First-principles data

crystal & case & theory & remark & ⁶⁷Zn NMR quadrupolar coupling parameter C_Q [MHz] \\
\hline
InGaZnO4 in a low-density amorphous state at 5.24 g/cm³ & Zn atom (bonded to 3 O; to 4 O without the defect; 3.34 Å from the defect) at an O vacancy holding one H (charge +1; as H on metal; the missing O was bonded to 1 In and 2 Zn; nearest metals In at 1.9 Å, Zn at 2.2 Å, Zn at 2.3 Å, Zn at 3.3 Å and In at 4.1 Å) & LAK on r²SCAN geometries & such values missed their lab check; a learned potential made the glass; includes a lasting rearrangement of the glass & 50.2 \\